Calculated properties

| compound | space group | case | functional | remark | smallest-magnitude principal component of A(²⁷Al) [MHz] | ²⁷Al principal hyperfine constant Aii (middle in magnitude) [MHz] | principal ²⁷Al hyperfine coupling of largest magnitude [MHz] |
|---|---|---|---|---|---|---|---|
| AlN | - | Hf–Hf defect pair (Hf_Al–Hf_Al), charge 0, spin 1, about Cs symmetry, nucleus: Al with 4 N at 1.88 to 1.91 Å, 3.04 Å from the atom with the most spin | hybrid DFT (HSE06) | the ground state is unsure; the isotropic part lacks core polarization | -0.01 | 0.45 | 6.92 |
| alpha-Al2O3 | R-3c | Rh on Al's site, charge -3, spin 1/2, about C1 symmetry, nucleus: Al with 6 O at 1.77 to 2.04 Å, 3.02 Å from the atom with the most spin | hybrid DFT (HSE06) | this charge is never the stable one; the isotropic part lacks core polarization | 5.38 | 5.57 | 7.86 |